DFT results

compound  theory  remark  result
Re(0001) deposited on B-type pentoxide-structured Nb2O5(111)  r²SCAN+rVV10  this method failed a lab check: a work of adhesion's change between two substrates  work of separation 1.50 J/m²; work of adhesion (at most twice the metal's surface energy) 1.50 J/m²; contact angle 122 degrees
NdOCl(001)/BiOF(001)  r²SCAN+rVV10  -  work of separation 0.52 J/m²; shortest distance across 2.45 Å; interface dipole 1.42 eV
In(101) deposited on Mn5Si3-structured Ti5Si3(10−10)  r²SCAN+rVV10  -  work of separation 1.82 J/m²; work of adhesion (at most twice the metal's surface energy) 1.03 J/m²; contact angle 0 degrees; spacing 2.05 Å
AgGaS2(103)/CuGaSe2(103), coincidence cell 2  r²SCAN+rVV10  -  work of separation 1.60 J/m²; shortest distance across 2.27 Å; interface dipole 0.63 eV